vdW-DF3-opt1 predicts that a film with its surfaces parallel to the (110) planes of Sc₂NiAl (~9 Å thick) has an electron work function of 3.88 eV.
r²SCAN gives the (110) surface of Pd3Se (Cmcm) (9.1 Å film) an electron work function of 5.01 eV.
DFT-LDA predicts that the (001) surface of LaCoGe2 (Cmcm) (8.4 Å film) has an electron work function of 3.98 eV.
r²SCAN gives the (10-10) surface of Ca3Pt2In3 (P-62m) (6.4 Å film) an electron work function of 2.97 eV.
r²SCAN gives the Pt₈Al (100) surface (I4/mmm) (8.3 Å slab) an electron work function of 5.22 eV.
PBEsol+SOC predicts that the Co₃Pd (0001) surface (P6₃/mmc) (8.2 Å slab) has an electron work function of 5.04 eV.
r²SCAN+rVV10 gives the Co₂PtNi₂ (101̄1) surface (R3̄m) (4.4 Å slab) an electron work function of 4.82 eV.
GGA-PBEsol predicts that the Ta₂Nb₂Mn (110) surface (I4/mmm) (8.9 Å slab) has an electron work function of 4.55 eV.
r²SCAN predicts that an atomically thin sheet of NbW₂S₃Te₃ (Cm) (number of layers: 3) (remark: doubtful) has an electron work function of 5.01 eV.
MS-PBEl predicts that the Mg₂TiAu₃ (101) surface (P4/mmm) (12.0 Å slab) has an electron work function of 3.92 eV.
r²SCAN predicts that a film with its surfaces parallel to the (112̄0) planes of La₂PtPd (roughly 8 Å in thickness, a {110} face of the cubic parent, outermost lanthanum substituted with yttrium) has an electron work function of 3.56 eV.
r²SCAN+rVV10 gives the Hf₄FePt (101) surface (P4/mcc) (6.3 Å slab) an electron work function of 3.98 eV.
GGA-PBEsol predicts that the Pd₄NiIn₅ (110) surface (P4/mmm) (9.1 Å slab) has an electron work function of 4.56 eV.
HSE predicts that a film with its surfaces parallel to the (110) planes of ScAg₈Zn₂ (slab thickness of about 8 Å, indexed in the ordered cell, Ag atoms nearest the surface replaced with Au) has an electron work function of 4.43 eV.
HSE predicts that the Fe₄Ge (110) surface (I4/m) (4.4 Å slab) has an electron work function of 3.79 eV.
HISS predicts that a (11-20) film of Ag5Al (about 9 Å thick ({110} on the underlying cubic axes), with Cd for the outermost Ag) has an electron work function of 4.06 eV.
HISS predicts that the Hf₂CuSi₄ (001) surface (Cmcm) (9.1 Å slab) has an electron work function of 4.50 eV.
DFT-LDA predicts that the SrAl (112̄0) surface (R3̄m) (11.2 Å slab) has an electron work function of 3.26 eV.
GGA-PBEsol predicts that the (100) surface of HfPd4In3 (I4/mmm) (4.6 Å film) has an electron work function of 4.53 eV.
HSE12s predicts that a film with its surfaces parallel to the (100) planes of CoSn₂ (thickness ≈ 13 Å, Sc substituted for the outermost Sn) has an electron work function of 2.72 eV.
DFT-LDA gives the (001) surface of Ir2RhAl8 (Immm) (5.7 Å film) an electron work function of 4.60 eV.
GGA-PBEsol predicts that a (100) film of NbNiAs (about 9 Å thick, with Ge for the outermost As) has an electron work function of 4.80 eV.
r²SCAN+SOC predicts that the Ta₂Mo₃ (101) surface (P4/mmm) (12.5 Å slab) has an electron work function of 3.65 eV.
DFT-LDA gives the Mo₄BSi (101) surface (P4/mcc) (3.7 Å slab) an electron work function of 4.53 eV.